Simulation summary

Calculations on KNaZn2Sb2 (potassium sodium zinc antimonide) (P-3m1, trigonal) with r²SCAN yield a volumetric mass density of 4.254 g/cm^3, an average distance from each atom to its closest neighbor of 2.905 angstrom, a unit-cell edge length a of 4.500 angstrom, a c of 9.713 angstrom and a Sb-site bond length averaged over the 3 nearest neighbours of 2.603 angstrom. Calculations on Cs2PdSe2 (Immm) with r²SCAN yield a volumetric mass density of 5.375 g/cm^3, an average distance from each atom to its closest neighbor of 2.977 angstrom, a unit-cell edge length a of 3.862 angstrom, a b lattice parameter of 7.900 angstrom, a c of 10.74 angstrom and a Se-site bond length averaged over the 2 nearest neighbours of 2.516 angstrom.